DFT results

We ran PBE on Fe2RuNi [P4/mmm] (on the lattice of Fe2CoNi) and found that its mean NN distance is 2.452 Å and its ⟨d⟩ from the Ru site to its 14 NNs is 2.675 Å.

When MnVP2 [Pmn21] is calculated with PBEsol, the volume per atom is 12.0 A^3/atom.